Computed values

| compound | system | method | remark | result |
|---|---|---|---|---|
| O-covered Ir(111) (0.25 ML, fcc sites, 2×2) | C atom (in C6H15O3Si; bonded to 3 H and C; 5.3 Å above the adsorbate-free surface's top heavy atom; one of 2 alike) of reacted Si(OEt)4 (split into C6H15O3Si (on Ir and O) and C2H5O (on Ir)), adsorbed at an areal density of 0.98/nm² | r²SCAN ΔSCF on r²SCAN+rVV10 geometries | not checked against measurements; other products may be lower | initial-state part of the C 1s shift (relative to C bonded to 3 H and C in gaseous Si(OEt)4, after adding the adsorbate-free surface's work function) 1.28 eV |
| clean Co(0001) | band of the up-and-down vibration of H bonded to three Co (one mode per cell) at the reacting site after the step EtSH → SEt* + H* (EtSH dissociates at a bond to H), 0.8 nm² per periodic cell | r²SCAN+rVV10 | such values missed their lab check in r2SCAN+rVV10; the product may have lower forms | harm. freq. 1196 cm^-1; harmonic frequency with H replaced by D 850 cm^-1 |